Compound  Case  Method  Remark  P.E. w.r.t. the resting slab and a non-interacting projectile [eV]
Cl-terminated Si(100)-(2×1) (one Cl per dimer atom)  one impact of a neutral 25 eV Ne atom, incident along the surface normal, on a trajectory passing 1.91 Å from the Si atom 1.2 Å below the top and 0.14 Å from the Si atom 2.5 Å below the top, substrate at 0 K, at the moment of maximum force on the projectile  RPBE on r²SCAN geometries  not checked against measurements; one trajectory, not a mean  16.88